Compound  Symmetry  Case  Theory  Result
ZnRuTi2  P4/mmm  -  HSE06 hybrid DFT  cell volume per atom 14.8 Å^3/atom
ScInSe2O6F2  Pm  -  r2SCAN meta-GGA  electron effective mass m* 1.63 m₀
Au2SiSb  R3m  fixed Au2GaSb cell  HSE06 hybrid DFT  calculated VBM–CBM gap 0.00 eV
MoW2TiSi8  Cmmm  -  r2SCAN meta-GGA  DOS within ~0.4 eV of EF 0.227 states/eV per atom
ZnPd4La  Cmmm  (100)-plane biaxial strain: -4.5%  PET-OMat-S (machine-learned potential)  strain energy per atom 48.68 meV per atom; mean biaxial stress (tension positive) -9.473 GPa
HfTa5Ti2  I4/mmm  -  r2SCAN meta-GGA  DOS within ~0.2 eV of EF 1.673 states/eV per atom
SnZn2Se4  I-4  under an applied pressure of 6 GPa  DFT (PBEsol)  cell volume per atom 22.1 Å^3/atom
SnMnTl2S4  I-42m  -  r2SCAN meta-GGA  ΔHf -0.67 eV/atom